compound & space group & system & method & remark & result \\
\hline
Ta & Im-3m & Ni on Ta's site & PBEsol & this method missed its lab check & change in formation energy at a hydrostatic volume change of -1.5% -137 meV; change in formation energy at a hydrostatic volume change of +1.5% 130 meV; change in formation energy at -2% biaxial strain in the (110) plane -206 meV; change in formation energy at +2% biaxial strain in the (110) plane 134 meV; change in formation energy at -1% strain under uniaxial stress along [100] -26 meV; change in formation energy at +1% strain under uniaxial stress along [100] 21 meV \\
Si & - & point defect N_Si, N↑ − N↓ equivalent to 1 μB at q = 0 and 0 μB at q = -1 & HISS & such barriers missed their lab check, and real ones can be far lower & classical capture barrier from the configuration-coordinate curves (electron capture at charge 0) 0.00 eV; Marcus capture barrier (electron capture at charge 0) 0.00 eV; Marcus capture barrier (hole capture at charge -1) 1.02 eV \\
low-density amorphous InGaZnO₄ (5.53 g/cm³) & - & In atom (neighbours O at 2.06, 2.08, 2.18 and 2.25 Å; nearest metal In at 3.05 Å; 1.88 Å from the defect) at an O vacancy (charge +1; the missing O was bonded to 2 In and 1 Ga; nearest metals In at 1.9 Å, In at 2.2 Å, Ga at 2.9 Å, Ga at 3.2 Å and Zn at 3.2 Å) & r²SCAN & a learned potential made the glass; this form is never the stable one in HSE06 & net s spin on the atom (in its PAW sphere) 0.053 electrons; net p spin on the atom (in its PAW sphere) 0.061 electrons; net d spin on the atom (in its PAW sphere) 0.012 electrons \\
gaseous GaH2(SMe)⁻ & - & doublet, anion of: dihydrido(methanethiolato)gallium & ωB97X-D3(BJ) & - & Hirshfeld charge on the Ga atom -0.15 e; Hirshfeld charge on each lone H on the central Ga -0.21 e; Hirshfeld charge on the methanethiolato ligand -0.44 e; Hirshfeld spin population on the Ga atom 0.76; Hirshfeld spin population on each lone H on the central Ga 0.06; Hirshfeld spin population on the methanethiolato ligand 0.12 \\
two-atom system of uncharged Ar and I in free space & - & energetically most favorable electronic state identified & scalar-relativistic r2SCAN & - & highest occupied orbital energy (0.25 Å apart) -2.87 eV; highest occupied orbital energy (0.3 Å apart) -3.97 eV; highest occupied orbital energy (0.35 Å apart) -3.53 eV; highest occupied orbital energy (0.4 Å apart) -3.06 eV; highest occupied orbital energy (0.45 Å apart) -3.02 eV; highest occupied orbital energy (0.5 Å apart) -3.50 eV \\
organosilicate glass (SiCOH) with CH3/Si = 2/3 (Si₂₇C₁₈O₄₅H₅₄ model) & - & reaction Si-CH3 + CH3OH → Si-OCH3 + CH4 of one molecule with one Si-CH3 bond, at one 1.83 Å Si–C linkage selected for a low-energy saddle point, target Si bonded to 3 O and 1 C, leaving C to 3 H and 1 Si, with Si–C–X angles of 111°, 111° and 111° & r2SCAN on r2SCAN+rVV10 geometries & the same calculation in r2SCAN+rVV10 missed its lab check on reaction energies; the glass is a bond-switching model & reaction energy (from the free gas and the empty glass, with the by-product removed to the gas, negative if favourable) -1.17 eV \\
aqueous-phase oxidation of GeH₂(OH)-TeGeH₃ (a model cluster for GeTe) with H₂O₂ at the Ge-Te bond & - & stepwise oxidative pathway, 1 M etchant, 3 added explicit waters & PBE0-D3(BJ)/SMD//B3LYP-D4 & this method missed its lab check; in ωB97M-V/SMD it lies below a neighboring minimum, so is no barrier from that side & Gibbs energy of the second transition state relative to the separated reactants (2 H transfers, 25 °C) -120.2 kJ/mol \\
bare Ru(0001) & - & reaction Hf(OiPr)4 → C12H27HfO4* + H* (by C-H scission; Hf(OiPr)4 = tetraisopropoxohafnium) at a full inhibitor layer of butanethiol (bound by BuSH → C4H9S* + ½ H2; 5.7 per nm²), less one molecule per cell,, 1.57 nm² cell, gas at 10 Pa & transition-state theory on rev-vdW-DF2//r2SCAN+rVV10 & not checked against measurements; an unconfirmed saddle; assumes that the H is carried off; with estimated vibrations & log10 of the net rate per site in s⁻¹, ignoring competing reactions (150 °C) -9.2; log10 of the net rate per site in s⁻¹, ignoring competing reactions (250 °C) -8.3; log10 of the net rate per site in s⁻¹, ignoring competing reactions (350 °C) -7.7 \\
wurtzite AlN with substitutional Ti (4.17% of cations) and substitutional C (4.17% of anions) & - & stress-free, Al₄₆Ti₂C₂N₄₆ SQS supercell, one configuration, monodomain & r2SCAN+rVV10 & not checked against measurements & elastic constant C11 397 GPa; elastic constant C12 143 GPa; elastic constant C13 110 GPa; elastic constant C33 363 GPa; elastic constant C44 120 GPa \\
two-atom system of uncharged Cl and Ti in free space & - & energetically most favorable electronic state identified & scalar-relativistic r2SCAN & - & highest occupied orbital energy (1.8 Å apart) -3.19 eV; highest occupied orbital energy (2 Å apart) -3.62 eV \\
two-atom system of uncharged Li and Nb in free space & - & spin-polarized (unrestricted), lowest state found & scalar-relativistic r2SCAN & - & net number of unpaired spins (0.35 Å apart) 2; net number of unpaired spins (0.4 Å apart) 2; net number of unpaired spins (0.45 Å apart) 2; net number of unpaired spins (0.5 Å apart) 2; net number of unpaired spins (0.6 Å apart) 0.00; net number of unpaired spins (0.7 Å apart) 0.00 \\
H-covered Si(001)-(2×1) with rebonded SB step edges, apart from the reacting sites & - & reaction Si2H6(g) → SiH3* + SiH3* (dissociative adsorption; SiH3 goes to the Si atom and SiH3 to the Ge atom) at two neighbouring rebonded atoms at a step's foot (bare Si and bare Ge), 4.73 nm² simulation cell & r2SCAN+rVV10 & - & Si-Si distance at the transition state (a bond that the reaction forms) 2.82 Å; Si-Ge distance at the transition state (a bond that the reaction forms) 3.14 Å; Si-Si distance at the transition state (a bond that the reaction breaks) 2.40 Å; lower bound on the transition state's imaginary frequency 99 cm-1 \\
the reaction Mo(HCl)NCl4* → MoNCl4* + HCl* on Mo/N-terminated β-Mo2N(001) & - & - & harmonic transition-state theory on optB88-vdW//rev-vdW-DF2 & the same calculation in rev-vdW-DF2 missed its lab check on barriers; only an estimate, as no saddle converged & log10 of the forward rate constant in s⁻¹ (200 °C) 10.5; log10 of the forward rate constant in s⁻¹ (300 °C) 10.9; log10 of the forward rate constant in s⁻¹ (400 °C) 11.3; log10 of the backward rate constant in s⁻¹ (300 °C, per site at unit coverages) 7.2 \\
elementary step NH₃(ads) + I(ads) → NH₂(ads) + HI(ads) on the Si-terminated (101̄2) surface of NbSi₂ & - & - & rev-vdW-DF2 & this method missed its lab check & activation barrier from the separately adsorbed reactants 1.37 eV \\
amorphous indium gallium zinc oxide with an atomic ratio of In:Ga:Zn = 1:4:1 & - & H atom (neighbours Ga at 1.60 Å (which has 3 O), Ga at 1.98 Å (3 O); nearest O at 2.47 and 2.55 Å; H at 2.03 Å) at an O vacancy holding two H (charge 0; as two H on metals; the missing O was bonded to 3 Ga; nearest metals Ga at 1.8 Å, Ga at 2.0 Å, Ga at 2.4 Å, Ga at 2.8 Å and Zn at 3.2 Å) & r²SCAN & such values missed their lab check, which had only other elements; a learned potential made the glass & quadrupole coupling C_Q of ²H 0.071 MHz; field-gradient asymmetry η 0.33 \\
NiAl & Pm-3m & randomly placed Al atoms on Ni sites, 11.8 per 100 lattice sites, or 24% of the Ni sites & r2SCAN on PBEsol geometries & a cell changed shape, which a film might not allow & rough share of the projected density of states at the Fermi level (on Ni) 82 %; rough share of the projected density of states at the Fermi level (on Al) 18 % \\
low-cristobalite SiO₂ (101) facet terminated by single silanols at 4.9/nm² & - & Ta atom (in Cl3HOTa; bonded to O and 3 Cl, and to 2 O of the surface) of the adsorbed product of the step O-TaCl4* + H2O → O-TaCl3(OH)* + HCl (earlier: TaCl5 binds at O-H and loses Cl as HCl), adsorbed at an areal density of 0.61/nm² & r2SCAN+rVV10 & the product may have lower forms & bond length Ta-O 1.92 Å; shortest bond length Ta-Cl 2.26 Å; longest bond length Ta-Cl 2.38 Å; shortest bond length Ta-O (to the surface) 1.88 Å; longest bond length Ta-O (to the surface) 2.38 Å; height above the adsorbate-free surface's top heavy atom 1.3 Å \\
monoclinic (P21/c) ZrO2 with Y on 6.25% of the cation sites, Sc on 6.25% of the cation sites and compensating vacancies on 3.12% of the O sites & - & stress-free, one quasi-random Zr28Y2Sc2O62 cell & HSE06 on r2SCAN+rVV10 geometries & not checked against measurements & theoretical band gap (counting any defect levels) 5.23 eV \\
borophosphosilicate glass with a 3:2:14 molar ratio of boron to phosphorus to silicon (model composition Si₂₈B₆P₄O₇₅) & - & one Kr atom, diffusion bottleneck of a single cell, in an Si5P2O7 ring, centered 0.89 Å from the closest atom of the guest-free glass, closest contact d(Kr–O) = 2.79 Å & transition-state theory on r2SCAN+rVV10 & not checked against measurements; the glass is a bond-switching model; bonds of the glass change; counted from a lower form of the glass; uncertain by an order of magnitude or more; a real film may be far more permeable & log10 of the permeability in mol/(m s Pa) (that cell's, dilute gas, 25 °C) -33.1; log10 of the permeability in mol/(m s Pa) (that cell's, dilute gas, 200 °C) -26.1; log10 of the permeability in mol/(m s Pa) (that cell's, dilute gas, 400 °C) -22.5; log10 of the permeability in mol/(m s Pa) (that cell's, dilute gas, 900 °C) -18.9 \\
monoclinic O₂Zr & - & vacancy-mediated Nb diffusion on the Zr sublattice, path: the lowest for long-range travel along one line, charge -3 & r²SCAN & a rival form or path lies close; not checked against measurements & migration volume (positive if pressure raises the barrier) 5.8 Å³; slope of the migration barrier with tensile biaxial strain in the (001) plane 25 meV/%; slope of the migration barrier with tensile strain under uniaxial stress along [100] -65 meV/% \\
Rh & Fm3̄m, #225 & A-type step on the (111) surface, non-reconstructed (335) vicinal slab, 1 ML step height, 8.5 Å terrace width & RPBE on rescaled PBEsol geometries & such dipoles came out smaller than the few measured ones & step dipole moment per period (positive if it lowers the work function) 0.138 D \\
homogeneous gas-phase protolytic reaction between NbCl₅ and N₂H₄ producing Nb(NH₂NH)Cl₄ and HCl & - & - & ωB97X-D3(BJ) & - & transition-state entropy at 298 K and 1 bar (relative to the separated reactants, singlet path, step 1 of 2) -187.3 J/(mol K); zero-point contribution to the transition-state enthalpy (relative to the separated reactants, singlet path, step 1 of 2) 6.0 kJ/mol \\
a-Si₃N₄ with 4.3×10¹⁴ cm⁻² NH₂ and 4.3×10¹⁴ cm⁻² NH versus a-SiO₂ with 4.1×10¹⁴ cm⁻² OH & - & initial uptake of HfCl4 after the inhibitor (dimethylamino)trimethylsilane (100 Pa; a full layer wherever it stays), precursor partial pressure 10 Pa & transition-state theory on optB88-vdW//r2SCAN+rVV10 (no better than guessing on published processes) & r2SCAN+rVV10 missed its lab check on sticking probabilities; first steps on ideal surfaces, not a film's selectivity; one patch of a glass that a learned potential made; the slab has a lower form; this approach missed its lab check on selectivity; uptake on Si3N4 may be too high; uptake on SiO2 may be too high & log10 of the uptake rate on Si3N4 over that on SiO2 (150 °C) 12.7; log10 of the uptake rate on Si3N4 over that on SiO2 (250 °C) 11.2 \\
Ga dangling bond with two As and one O back-bond near the Al₂O₃/Ga-terminated GaAs(001) interface & - & 0.5 Å into the GaAs from interface 2, the lower cation-terminated (001) face of GaAs against Al2O3, total charge 0, reaction: Ga• + H2 → Ga-H + H & r²SCAN & one path at one site in one model; the released atom ends up bonded, not free; only H's modes are counted; not checked against measurements & zero-point correction to the forward barrier (with hydrogen) -0.113 eV; zero-point correction to the forward barrier (with deuterium) -0.080 eV; zero-point correction to the reverse barrier (with hydrogen) -0.098 eV; zero-point correction to the reverse barrier (with deuterium) -0.070 eV; zero-point correction to the reaction energy (with hydrogen) -0.015 eV; zero-point correction to the reaction energy (with deuterium) -0.011 eV \\